Formula; Space group; Method; Enthalpy of formation [eV per atom]
Ba3Ce2O7; Cmc21, no. 36; DFT-r2SCAN; -3.32